Calculated properties

According to r2SCAN+D3(BJ), 1T-HfSe2 (space group P-3m1) has a lattice parameter a of 3.751 Å and a lattice constant c of 6.209 Å. In experiments on it, a = 3.75 Å (hexagonal).

At the PET-OMat-S (machine-learned potential) level, FeRuCo4Ga8 (space group P4/mmm) shows a V/N of 14 A^3/atom.

At the r2SCAN level, hafnium indium nitride (Hf3InN) (space group Cmcm, No. 63) shows a lattice parameter a of 3.328 Å, a unit-cell parameter b of 11.75 Å and a lattice constant c of 9.048 Å.

At the HSE06 level, a Hf substitutional on Zr (HfZr) (site 1 of 3) in zirconium titanium carbide (Zr6TiC7) (space group C2/m, No. 12) (site fraction 1/18) shows an electronic density of states near the Fermi level (within about 0.4 eV) of 0.112 states/eV per atom.

At the r2SCAN+rVV10 level, a Co substitutional on Mn (CoMn) in lithium manganese bromide (Li2MnBr5) (space group Cm, No. 8) (site fraction 1/4) shows a substitutional energy of 2.2 eV.

According to PET-OMat-S (machine-learned potential), Pb2SnSTe2 (space group P3m1) has a minimum optical phonon frequency ω_min at the Γ point (imaginary modes negative) of 19.17 cm^-1.

At the SevenNet-0 (machine-learned potential) level, the La-In compound La2In (space group Pnma, No. 62) shows a heat of formation of -0.4 eV/atom.

At the HSE12s level, a neutral Hf-on-Zr antisite in HfZrNb2N4 (space group P-6m2) (32-atom cell) shows an electronic density of states near the Fermi level (within about 0.4 eV) of 0.312 states/eV per atom.

According to r2SCAN, an Ir substitutional on Y (Ir_Y) in yttrium vanadium oxide (YVO4) (space group I4_1/amd, No. 141) (site fraction 1/6) has a substitutional energy of 11.5 eV.

At the PBEsol level, molybdenum indium oxide (MoInO4) (space group P2_1/c, No. 14) shows a magnetization M of 0.1 Bohr magnetons per atom.

At the PBEsol level, cesium rubidium niobium nitride (CsRbNb2N4) (space group F-43m, No. 216) shows a maximum zone-centre phonon frequency ω_max of the modelled cell of 1082 cm^-1, a G_VRH of 25.56 GPa, a VRH-averaged elastic modulus E of 70.70 GPa, an elastic stiffness c11 of 123.3 GPa, an elastic stiffness c12 of 89.66 GPa and an elastic stiffness c44 of 33.82 GPa.

According to r2SCAN, the neutral P vacancy (VP) (site 1 of 4) in Nb8AsP7 (space group P1, No. 1) (32-atom supercell) has a calculated ε(lowest unoccupied) − ε(highest occupied) of 0.000 eV.